Simulation summary

formula  case  theory  remark  nearest Ru neighbour distance from the Al solute [Å]  net Bader charge of the Al solute [e]  V$_{Vor}$(Al solute) [Å3]
Al solute atom at the [0001]-tilt Σ7 (21$\bar{3}$0) symmetric GB in hexagonal close-packed Ru  optimal segregation site, A = 0.61 nm² per solute atom  r²SCAN  -  2.66  1.72  16.8
aluminum at the coincidence-lattice interface between Ru(0001) and the Ta-terminated (0001) face of WC-type TaN  solute at its lowest-energy site, one per 1.01 nm², with TaN strained 2.2% and 2.2% to fit a 16:13 surface-cell match at 13.9° rotation  r²SCAN  an idealized interface, with no sites tried inside the TaN  2.63  2.02  13.9